DFT results

We ran hybrid DFT (HSE06) on the (10-10) surface plane of WRh5 (P-62m) (slab thickness = 12.2 Å) (remark: doubtful: it includes the strain energy of another functional's geometry) and found that its specific surface energy is 2.76 J m⁻². When the (11-20) surface plane of SrIrGaO6 (P312) (slab thickness = 10.3 Å) is calculated with DFT (r2SCAN), the specific surface energy is 0.73 J m⁻². We ran DFT (r2SCAN) on the (100) surface plane of Ti2C (Pnma) (slab thickness = 5.0 Å) and found that its specific surface energy is 2.69 J m⁻². We ran r²SCAN+D3(BJ) on the (100) surface of B5As3Sb2 (C2) (3.9 Å film) and found that its specific surface energy is 1.73 J m⁻². When the (100) surface plane of Ta2WB2 (P4/mbm) (slab thickness = 18.2 Å) is calculated with WC (remark: doubtful: it includes the strain energy of another functional's geometry), the specific surface energy is 3.97 J m⁻². When the (110) surface plane of Rh5Pd (P4/mmm) (slab thickness = 3.8 Å) is calculated with MACE-MPA-0 (machine-learned potential), the specific surface energy is 2.09 J m⁻². We ran hybrid DFT (HSE06) on the (010) surface of InBNP (Cm) (7.5 Å film) (remark: doubtful: it includes the strain energy of another functional's geometry) and found that its specific surface energy is -0.32 J m⁻². When the (100) surface plane of Ca6ZnAl (I4/mmm) (slab thickness = 5.3 Å) is calculated with HSEsol (remark: doubtful: it includes the strain energy of another functional's geometry), the specific surface energy is 0.58 J m⁻². We ran DFT (r2SCAN) on the (110) surface of Y3CuZn2 (P4/mmm) (9.8 Å film) and found that its specific surface energy is 1.14 J m⁻². When the (010) surface plane of La3NTeSe (P2_1/m) (slab thickness = 4.2 Å) is calculated with DFT (r2SCAN), the specific surface energy is 0.73 J m⁻². We ran DFT (r2SCAN) on the (001) surface plane of Sc3Zn4Al2 (C2/m) (slab thickness = 7.3 Å) and found that its specific surface energy is 1.32 J m⁻². We ran DFT-PBEsol on the (11-20) surface plane of AlB2-type MoB2 (slab thickness = 4.5 Å) and found that its specific surface energy is 2.61 J m⁻². When the (101) surface plane of Ir2Rh (P4/mmm) (slab thickness = 10.5 Å) is calculated with r²SCAN+SOC (remark: doubtful: it includes the strain energy of another functional's geometry), the specific surface energy is 2.77 J m⁻². We ran DFT (r2SCAN) on the (100) surface plane of HfRuSi (Pnma) (slab thickness = 12.7 Å) and found that its specific surface energy is 2.80 J m⁻². When the (11-20) surface plane of CsRbLa2O4 (P-6m2) (slab thickness = 5.6 Å) is calculated with DFT (r2SCAN), the specific surface energy is 0.79 J m⁻². We ran r²SCAN+SOC on the (100) surface plane of Ta3Mo (I4/mmm) (slab thickness = 6.9 Å) and found that its specific surface energy is 2.74 J m⁻².